DFT results

| formula | case | functional | remark | result |
|---|---|---|---|---|
| the gas-phase reaction Al(CH3)3 + SiH(OSiH3)3 → AlH(CH3)2 + Si(CH3)(OSiH3)3 | second reactant: a molecular model of a hydride; surface modeled: silica | CCSD(T)//ωB97X-D3(BJ) | not checked against measurements | ΔHr(T = 298 K) -12.8 kJ/mol |
| gas-phase reaction Ir(MeCp)(chd) → Ir(cyclo[CH2CHCHCHCHCH])(MeCp) + H | chd: 1,3-cyclohexadiene | optB88-vdW//PBE0-D3(BJ) | not checked against measurements | ΔHr(T = 298 K) 358.5 kJ/mol |
| gas-phase reaction cyclo[C(CCH2)CHCHCHCH] → cyclo[C(CCH)CHCHCHCH] + H | - | PBE0-D3(BJ) | - | ΔHr(T = 298 K) 339.0 kJ/mol; entropy change on reaction at a temperature of 298 K and a pressure of 1 bar 120 J/(mol K) |
| gas-phase reaction WOCl4 + N2H4 → WO(NH2NH)Cl3 + HCl | - | ωB97M-V//ωB97X-D3(BJ) | this method missed its lab check on transition metals' reaction enthalpies | ΔHr(T = 298 K) -35.2 kJ/mol; ΔGr at 1 bar and 100 °C -27.0 kJ/mol; ΔGr at 1 bar and 200 °C -25.1 kJ/mol; ΔGr at 1 bar and 300 °C -23.5 kJ/mol; ΔGr at 1 bar and 400 °C -22.0 kJ/mol |
| gas-phase reaction GaH2(NEt2) → GaH2(NHEt) + C2H4 | - | r²SCAN-D4//PBE0-D3(BJ) | not checked against measurements | 298 K reaction enthalpy 77.5 kJ/mol |
| the gas-phase abstraction Ir(MeCp)(chd) + NH2 → Ir(cyclo[CH2CHCHCHCHCH])(MeCp) + NH3 | chd: 1,3-cyclohexadiene | r²SCAN-D4//ωB97X-D3(BJ) | the same calculation in ωB97M-V missed its lab check on transition metals' reaction enthalpies | ΔHr(T = 298 K) -77.7 kJ/mol |
| gas-phase reaction SiF3(NiPr2) → SiHF3 + iPrN=CMe2 | - | r²SCAN-D4//PBE0-D3(BJ) | not checked against measurements | 298 K reaction enthalpy 142.0 kJ/mol |
| the gas-phase reaction Al(CH3CH(CH2)CH3)2Br → Al(CH3CH(CH2)CH3)Br + CH3CH(CH2)CH3 | - | ωB97M-V//PBE0-D3(BJ) | not checked against measurements | ΔHr(T = 298 K) 336.4 kJ/mol |
| the gas-phase reaction Hf(CH3O)(MeCp)2(CH3) + C6H5OH → Hf(OC6H5)(CH3O)(MeCp)2 + CH4 | second reactant: a molecular model of a phenolic hydroxyl; surface modeled: an oxidised carbon mask, or a resist | r²SCAN-D4//ωB97X-D3(BJ) | not checked against measurements | ΔHr(T = 298 K) -181.8 kJ/mol |
| gas-phase reaction SiH3(NEt2) + HF → SiH2F(NEt2) + H2 | - | ωB97M-V//PBE0-D3(BJ) | - | 298 K reaction enthalpy -145.9 kJ/mol; Gibbs energy change on reaction at 298 K and 1 bar -137 kJ/mol; Gibbs energy change on reaction at 500 K and 1 bar -131 kJ/mol; Gibbs energy change on reaction at 700 K and 1 bar -125 kJ/mol |
| gas-phase reaction PtO2 → PtO + O | - | ωB97M-V//PBE0-D3(BJ) | not checked against measurements | ΔHr(T = 298 K) 416.7 kJ/mol |
| gas-phase reaction TiBr4 + H2S → TiBr3(SH) + HBr | - | ωB97M-V//PBE0-D3(BJ) | not checked against measurements | 298 K reaction enthalpy 53.1 kJ/mol; Gibbs energy change on reaction at 298 K and 1 bar 47 kJ/mol; Gibbs energy change on reaction at 500 K and 1 bar 42 kJ/mol; Gibbs energy change on reaction at 700 K and 1 bar 37 kJ/mol |
| gas-phase ligand-exchange reaction Ga(CH3)3 + Al(CH3)2Cl → Ga(CH3)2Cl + Al(CH3)3 | - | PBE0-D3(BJ)//ωB97X-D3(BJ) | not checked against measurements | ΔHr(T = 298 K) 20.9 kJ/mol |
| the gas-phase reaction Rh(acac)(C2H4)2 + NH3 → Rh(NH2)(C2H4)2 + Hacac | acac: acetylacetonato | r²SCAN-D4//PBE0-D3(BJ) | not checked against measurements | 298 K reaction enthalpy 164.7 kJ/mol |
| gas-phase reaction vtms → Si(CH2)(CH3)(CHCH2) + CH4 | vtms: vinyltrimethylsilane, SiC5H12 | r²SCAN+rVV10//PBE0-D3(BJ) | not checked against measurements | ΔHr(T = 298 K) 201.7 kJ/mol |
| the gas-phase reaction WO2Et2 → WO2HEt + C2H4 | - | CCSD(T)//PBE0-D3(BJ) | not checked against measurements | 298 K reaction enthalpy 125.2 kJ/mol |